First-principles data

Calculations on a film, in (110) orientation, of ScZr4N5 (about 10 Å thick ({210} on the underlying cubic axes)) with BEEF-vdW yield a N(E) within ~0.2 eV of E_F of 0.373 states/eV per atom.
Calculations on an Ag5Al2(1 1 0) slab (I4/mmm) (8.7 Å film) with PBEsol yield a calculated E_g of 0.00 eV.
With r²SCAN, we obtain for the (110) surface of Hf2ZrNi (P4/mmm) (6.7 Å film) a calculated E_g of 0.00 eV.
With HSE06, we obtain for a neutral vacancy on the Ca sublattice (site 2 of 2) in ordered CaSn0.5Ge0.5Te2 (P2/m) (32-atom cell) a calculated largest E_g near the Fermi energy of 1.379 eV.